1. C11H11CdNO5 in P-1: r2SCAN+rVV10 shifted to the HSE06 gap static refractive index n(0) 1.70, optical permittivity ε_opt 2.89, index of refraction n for 589 nm light 1.74, Δn (long-wavelength limit) 0.203, 589 nm birefringence 0.231, Abbe coefficient 25
2. La2HfO5 in Cmcm: r2SCAN shifted to the HSE06 gap static refractive index n(0) 1.90, optical permittivity ε_opt 3.62, index of refraction n for 589 nm light 1.93, Δn (long-wavelength limit) 0.040, 589 nm birefringence 0.042, Abbe coefficient 41
3. Cs3Re3S4I4 in Fm-3m: r2SCAN shifted to the HSE06 gap+SOC static refractive index n(0) 2.26, optical permittivity ε_opt 5.09, index of refraction n for 589 nm light 2.40, Abbe coefficient 10, direct absorption onset at α = 1 μm⁻¹ 3.07 eV, theoretical energy difference ΔE (absorption onset minus band gap) 0.10 eV
4. Na2SeO3 in P21/c: r2SCAN shifted to the HSE06 gap static refractive index n(0) 1.71, optical permittivity ε_opt 2.93, index of refraction n for 589 nm light 1.74, Δn (long-wavelength limit) 0.144, 589 nm birefringence 0.155, Abbe coefficient 38
5. C10H14N2O8P2Zn2 in P21/c: r2SCAN+rVV10 shifted to the HSE06 gap static refractive index n(0) 1.69, optical permittivity ε_opt 2.86, index of refraction n for 589 nm light 1.73, Δn (long-wavelength limit) 0.183, 589 nm birefringence 0.211, Abbe coefficient 26
6. Gd2Ge2O7 in P1: r2SCAN shifted to the HSE06 gap static refractive index n(0) 1.88, optical permittivity ε_opt 3.53, index of refraction n for 589 nm light 1.91, Δn (long-wavelength limit) 0.013, 589 nm birefringence 0.014, Abbe coefficient 48; vs experiment: Gd2Ge2O7 (phase not stated): refractive index = 1.922
7. triclinic Ni(AsF6)2 in #2: r2SCAN+U+rVV10 shifted to the HSE06 gap static refractive index n(0) 1.49, optical permittivity ε_opt 2.23, index of refraction n for 589 nm light 1.50, Δn (long-wavelength limit) 0.004, 589 nm birefringence 0.004, Abbe coefficient 78
8. triclinic V5W3O20 in #1: r2SCAN+U shifted to the HSE06 gap static refractive index n(0) 2.24, optical permittivity ε_opt 5.03, index of refraction n for 589 nm light 2.41, Δn (long-wavelength limit) 0.169, 589 nm birefringence 0.352, direct absorption onset at α = 1 μm⁻¹ 1.97 eV
9. GaH2(BH4) in C2/c: r2SCAN+rVV10 shifted to the HSE06 gap static refractive index n(0) 1.71, optical permittivity ε_opt 2.93, index of refraction n for 589 nm light 1.74, Δn (long-wavelength limit) 0.082, 589 nm birefringence 0.089, Abbe coefficient 36
10. monoclinic RbAgPuCl5 in #15: r2SCAN+rVV10 shifted to the HSE06 gap static refractive index n(0) 1.68, optical permittivity ε_opt 2.84, index of refraction n for 589 nm light 1.71, Δn (long-wavelength limit) 0.021, 589 nm birefringence 0.022, Abbe coefficient 40
11. Na2SO4-III: r2SCAN shifted to the HSE06 gap static refractive index n(0) 1.52, optical permittivity ε_opt 2.31, index of refraction n for 589 nm light 1.53, Δn (long-wavelength limit) 0.005, 589 nm birefringence 0.005, Abbe coefficient 85; vs experiment: Na2SO4 (Fddd): refractive index = 1.485 (at 589 nm); Na2SO4 (thenardite, Fddd): size of the birefringence = 0.015 (single crystal, at 589 nm)
12. AcCdSbO in P4/nmm: r2SCAN shifted to the HSE06 gap static refractive index n(0) 3.11, optical permittivity ε_opt 9.68, index of refraction n for 589 nm light 3.70, Δn (long-wavelength limit) 0.062, 589 nm birefringence 0.273, direct absorption onset at α = 1 μm⁻¹ 1.97 eV